crystal, system, method, remark, "infrared intensity I⊥ (per cell, field perpendicular to the surface plane) [km/mol]"
"SiO2(101) (α-cristobalite, 4.9 single silanols/nm²)", "band of the Si-O stretch of OH bonded to Si (mixed with the motion of the slab's own bonds; bend of OH bonded to Si; the lower in wavenumber of 2 such; one mode per cell) at the reacting site after the step O-HfI3* + H2S → O-HfI2(SH)* + HI (earlier: HfI4 binds at O-H and loses I as HI), cell area 1.6 nm²", r2SCAN+rVV10, not checked against measurements; the product may have lower forms, 53